With PBEsol, we obtain for LaFeCoAsN [Cmc21] (remark: doubtful) a mean nearest-neighbour distance of Fe of 1.766 Å.